[r²SCAN] Ca2IrPdP2 (space group Pmc2_1): volume = 20 Å³ per atom
[r²SCAN] NbCo4Al5 (space group P4/mmm): nearest neighbours (Co–Al) = 2.44 Å, nearest neighbours (Nb–Nb) = 2.84 Å